## Ba₃SrPb₃Si in Imm2
DFT-r2SCAN results
ρ_calc: 6.27 g/cm^3
energy above the lowest-energy combination of other phases: 53 meV/atom
atomization energy per atom: 3.31 eV/atom
D(E_F): 0.28 per eV per atom

## Ba₃Sc₂WO₉ in P3̄m1
r²SCAN+rVV10 results
ρ_calc: 6.63 g/cm^3
energy above the lowest-energy combination of other phases: -48 meV/atom
atomization energy per atom: 6.67 eV/atom

## CaSiH₆ in R3̄m
r²SCAN+rVV10 results
ρ_calc: 1.81 g/cm^3
energy above the lowest-energy combination of other phases: 6 meV/atom
atomization energy per atom: 2.89 eV/atom

## LiIrPtIn4 in P4/mmm
DFT-r2SCAN results
ρ_calc: 10.56 g/cm^3
energy above the lowest-energy combination of other phases: 0 meV/atom
atomization energy per atom: 3.93 eV/atom
D(E_F): 0.37 per eV per atom

## (H₃O)Ge₂HBr₂ in R3m
r²SCAN+rVV10 results
ρ_calc: 3.35 g/cm^3
atomization energy per atom: 3.07 eV/atom

## In2MoS2 in P-3m1
r²SCAN+rVV10 results
ρ_calc: 6.12 g/cm^3
energy above the lowest-energy combination of other phases: 33 meV/atom
atomization energy per atom: 4.05 eV/atom
D(E_F): 0.24 per eV per atom

## Sn₃Se₂S₄ in P3̄m1
r²SCAN+rVV10 results
ρ_calc: 4.85 g/cm^3
energy above the lowest-energy combination of other phases: 13 meV/atom
atomization energy per atom: 3.61 eV/atom

## La₃CuSiSe₇ in P6₃
r²SCAN+rVV10 results
ρ_calc: 5.81 g/cm^3
energy above the lowest-energy combination of other phases: -58 meV/atom
atomization energy per atom: 5.08 eV/atom
observed: density = 5.836 g/cm³ (hexagonal, calculated from X-ray cell)

## Li₂PdCu in Immm
DFT-r2SCAN results
ρ_calc: 5.83 g/cm^3
energy above the lowest-energy combination of other phases: 28 meV/atom
D(E_F): 0.25 per eV per atom

## chalcopyrite magnesium silicon phosphide in I4̄2d
r²SCAN+rVV10 results
ρ_calc: 2.29 g/cm^3
energy above the lowest-energy combination of other phases: -78 meV/atom
atomization energy per atom: 3.95 eV/atom
observed: density = 2.296 g/cm³ (chalcopyrite, X-ray)

## RbPt2S3 in R-3m
DFT-r2SCAN results
ρ_calc: 6.47 g/cm^3
energy above the lowest-energy combination of other phases: -66 meV/atom
atomization energy per atom: 4.32 eV/atom

## wurtzite-derived zinc antimony nitride
r²SCAN+rVV10 results
ρ_calc: 6.37 g/cm^3
energy above the lowest-energy combination of other phases: 31 meV/atom
atomization energy per atom: 3.45 eV/atom

## Lu₅YPd₄ in P4/mmm
DFT-r2SCAN results
ρ_calc: 10.32 g/cm^3
energy above the lowest-energy combination of other phases: 40 meV/atom
atomization energy per atom: 4.93 eV/atom
D(E_F): 0.66 per eV per atom

## CaYPt2P2 in P-6m2
r²SCAN+rVV10 results
ρ_calc: 8.35 g/cm^3
energy above the lowest-energy combination of other phases: 12 meV/atom
atomization energy per atom: 5.70 eV/atom
D(E_F): 0.35 per eV per atom

## Ti₂TcB₂ in Immm
DFT-r2SCAN results
ρ_calc: 6.32 g/cm^3
energy above the lowest-energy combination of other phases: 119 meV/atom
atomization energy per atom: 6.40 eV/atom
D(E_F): 0.48 per eV per atom

## Li₁₂BaHg in Fm3̄c
DFT-r2SCAN results
ρ_calc: 2.08 g/cm^3
atomization energy per atom: 1.61 eV/atom

## AcOsN₃ in Pm3̄m
r²SCAN+rVV10 results
ρ_calc: 12.23 g/cm^3
energy above the lowest-energy combination of other phases: 108 meV/atom
atomization energy per atom: 5.95 eV/atom
D(E_F): 0.36 per eV per atom

## Cu₃NbTeSe₃ in R3m
DFT-r2SCAN results
ρ_calc: 5.69 g/cm^3
energy above the lowest-energy combination of other phases: -1 meV/atom
atomization energy per atom: 4.04 eV/atom

## ZrMo₂C in I4/mmm
DFT-r2SCAN results
ρ_calc: 8.28 g/cm^3
energy above the lowest-energy combination of other phases: 13 meV/atom
atomization energy per atom: 6.63 eV/atom
D(E_F): 0.25 per eV per atom

## příbramite (CuSbSe2) in Pnma
r²SCAN+rVV10 results
ρ_calc: 6.07 g/cm^3
energy above the lowest-energy combination of other phases: -9 meV/atom
atomization energy per atom: 3.33 eV/atom

## AcSbTe in P4/nmm
rev-vdW-DF2 results
ρ_calc: 7.85 g/cm^3
energy above the lowest-energy combination of other phases: -103 meV/atom
D(E_F): 0.25 per eV per atom

## Cs₂CuAuS₄ in Amm2
DFT-r2SCAN results
ρ_calc: 3.69 g/cm^3
energy above the lowest-energy combination of other phases: 46 meV/atom
atomization energy per atom: 3.26 eV/atom

## Li₃RhAl₂ in P4/mmm
DFT-r2SCAN results
ρ_calc: 3.08 g/cm^3
atomization energy per atom: 3.30 eV/atom
D(E_F): 0.436 per eV per atom

## mitrofanovite Pt3Te4 in R-3m
rev-vdW-DF2 results
ρ_calc: 10.90 g/cm^3
energy above the lowest-energy combination of other phases: -8 meV/atom
D(E_F): 0.34 per eV per atom